Simulation summary

Hf5B2 (C2/m) (compare: mixture) was studied in BEEF-vdW, where its DFT formation energy E_form (BEEF-vdW) equals -0.414 eV/atom, its formation energy uncertainty from the BEEF-vdW ensemble equals 0.051 eV/atom, its uncertainty in the energy above the competing-phase mixture equals 9 meV atom⁻¹ and its share of ensemble functionals that energetically favor it over the mixture of competing phases equals 1 %. Within BEEF-vdW, Ca5Cu4S7 (P63/mmc) (compare: mixture) is found to have a DFT formation energy E_form (BEEF-vdW) of -1.427 eV/atom, a formation energy uncertainty from the BEEF-vdW ensemble of 0.179 eV/atom, an uncertainty in the energy above the competing-phase mixture of 22 meV atom⁻¹ and a share of ensemble functionals that energetically favor it over the mixture of competing phases of 8 %.